CuAuZn2Ge2 (#160), -2% uniaxial strain along [0001]; PBEsol; unit-cell edge length a 4.168 angstrom; c-axis lattice parameter 20.23 angstrom; theoretical density 8.785 g/cm³; ⟨dNN⟩ 2.477 angstrom; min. Ge–1NN distance 2.409 angstrom; longest Ge–X distance (X = first-shell neighbor) 3.069 angstrom
BiFeO3 (R3m); PBEsol; unit-cell edge length a 5.421 angstrom; c-axis lattice parameter 6.866 angstrom; theoretical density 8.919 g/cm³; ⟨dNN⟩ 1.987 angstrom; min. O–1NN distance 1.915 angstrom; longest O–X distance (X = first-shell neighbor) 1.970 angstrom [lab value: BiFeO3 (R3c): density 8.4 g/cm³]
Ga6AlP7 (#160), +3% uniaxial strain along [11-20]; PBE; unit-cell edge length a 3.897 angstrom; c-axis lattice parameter 66.42 angstrom; theoretical density 3.706 g/cm³; ⟨dNN⟩ 2.384 angstrom; min. Al–1NN distance 2.381 angstrom; longest Al–X distance (X = first-shell neighbor) 2.405 angstrom
MnSe (I-4m2); LDA; unit-cell edge length a 3.975 angstrom; c-axis lattice parameter 5.439 angstrom; theoretical density 5.175 g/cm³; ⟨dNN⟩ 2.408 angstrom; min. Se–1NN distance 2.408 angstrom; longest Se–X distance (X = first-shell neighbor) 2.408 angstrom [lab value: MnSe (Fm-3m): density 5.45 g/cm³]